First-principles data

Ge1 O4 Ti1 [P2/c] by DFT (r2SCAN) -> density 5.27 g/cm³, energy relative to competing phases 30 meV/atom, energy of cohesion 5.86 eV atom⁻¹
Bi1 Pd2 Th2 [P4/mbm] by r2SCAN+rVV10 -> density 12.10 g/cm³, energy relative to competing phases -12 meV/atom, energy of cohesion 5.72 eV atom⁻¹, DOS at E$_F$ 0.58 per eV per atom
sudovikovite (platinum diselenide) by r2SCAN+rVV10 -> density 9.23 g/cm³, energy relative to competing phases -106 meV/atom, energy of cohesion 4.28 eV atom⁻¹, DOS at E$_F$ 0.08 per eV per atom; vs measured: density 9.53 g/cm³
B1 Br1 Se1 [Pnma] by DFT (r2SCAN) -> density 3.45 g/cm³, energy of cohesion 3.68 eV atom⁻¹